DFT results

## lithium silver mercury bromide (LiAgHg₂Br₆) (R3̄)
r²SCAN+rVV10 results
formation energy: -0.73 eV per atom

## KIBrF (R3m)
r²SCAN+rVV10 results
formation energy: -1.49 eV per atom

## Rb₅OIBr₂ (Immm)
r²SCAN+rVV10 results
formation energy: -1.65 eV per atom

## Ti3Ge (I-4)
r2SCAN meta-GGA results
formation energy: -0.49 eV per atom

## copper neptunium chloride (CuNpCl₆) (C2/m)
r²SCAN+U+rVV10 results
formation energy: -1.56 eV per atom

## nickel aluminum silicide (Ni₁₂AlSi₃) (P4/mmm)
r2SCAN meta-GGA results
formation energy: -0.43 eV per atom

## calcium manganese oxide (Ca₂Mn₂O₅) (Cm)
r²SCAN+U results
formation energy: -2.58 eV per atom

## calcium iridium indium carbide (Ca₂IrInC) (P4/mmm)
r2SCAN meta-GGA results
formation energy: -0.43 eV per atom

## rubidium manganese iodide (Rb₆MnI₈) (R3̄)
r²SCAN+U+rVV10 results
formation energy: -1.51 eV per atom

## Ca(PF₆)₂ (P4̄m2)
r²SCAN+rVV10 results
formation energy: -3.12 eV per atom

## palladium plutonium sulfide (PdPuS₂) (P2₁/c)
r2SCAN meta-GGA results
formation energy: -1.42 eV per atom

## intermetallic VCo₃Zn₂ (Cmmm)
r2SCAN meta-GGA results
formation energy: -0.09 eV per atom

## FrLi5(BO3)2 (C2/c)
r2SCAN meta-GGA results
formation energy: -2.36 eV per atom

## chromium plutonium selenide (Cr₄PuSe₈) (R3̄m)
r2SCAN meta-GGA results
formation energy: -0.99 eV per atom

## intermetallic Na₂AgBi (Cmcm)
r²SCAN+rVV10 results
formation energy: -0.34 eV per atom

## CuC₆N₂H₄SCl (Ima2)
r²SCAN+rVV10 results
formation energy: -0.03 eV per atom

## Ca₂MgSi₂O₇ (P2₁/c)
r2SCAN meta-GGA results
formation energy: -3.22 eV per atom
experimental value: Ca2MgSi2O7 (akermanite, P-421m): formation enthalpy = -3863 kJ/mol (298 K)

## Y6As3P2Te (C2/m)
r2SCAN meta-GGA results
formation energy: -1.81 eV per atom

## lead vanadium bromide (Pb₂VBr₆) (R3̄)
r²SCAN+U+rVV10 results
formation energy: -1.06 eV per atom

## BiAsO4 (Cmcm)
r2SCAN meta-GGA results
formation energy: -1.42 eV per atom
experimental value: BiAsO4 (phase not stated): formation enthalpy = -795.21 kJ/mol (298.15 K)

## Mg7Ag2 (P-3m1)
r2SCAN meta-GGA results
formation energy: -0.08 eV per atom

## europium scandium antimonide (EuScSb) (I4/mmm)
r²SCAN+rVV10 results
formation energy: -1.04 eV per atom

## copper zinc fluoride (CuZnF₄) (Cmmm)
r²SCAN+U results
formation energy: -2.23 eV per atom

## CsSrGaF6 (P312)
r2SCAN meta-GGA results
formation energy: -3.37 eV per atom

## silver copper neptunium sulfide (Ag₂Cu₂NpS₄) (C2/m)
r2SCAN meta-GGA results
formation energy: -0.74 eV per atom

## intermetallic La₃CoGa₃Sn₂ (P6̄2m)
r2SCAN meta-GGA results
formation energy: -0.61 eV per atom

## magnesium zirconium carbide (MgZr₃C₂) (P6₃/mmc)
r2SCAN meta-GGA results
formation energy: -0.72 eV per atom

## Bi₃O₄F (P2/c)
r2SCAN meta-GGA results
formation energy: -1.52 eV per atom

## GeTeCl₂ (Pnna)
r²SCAN+rVV10 results
formation energy: -0.70 eV per atom

## NH4La(C2O4)2 (P21/c)
r²SCAN+rVV10 results
formation energy: -1.47 eV per atom

## intermetallic YPt₂Cu₃ (P6/mmm)
r2SCAN meta-GGA results
formation energy: -0.59 eV per atom

## intermetallic Ba₂ZnGa₂ (C2/m)
r2SCAN meta-GGA results
formation energy: -0.40 eV per atom